Simulation summary

cubic Sc2O3 [Ia-3], vacancy of Sc next to interstitial H, charge -2, on the Sc site with 6 O at 2.08 to 2.16 Å / r²SCAN / atoms-in-molecules (AIM) charge of one scandium atom 3.2 Å from the defect's center 2.08 e / mean Bader charge on 2 Sc atoms at 3.3 Å from the defect centre 2.06 e / mean Bader charge on 2 Sc atoms at 3.5 Å from the defect centre 2.06 e / atoms-in-molecules (AIM) charge of one oxygen atom 3.7 Å from the defect's center -1.39 e / mean Bader charge on 2 Sc atoms at 3.7 Å from the defect centre 2.06 e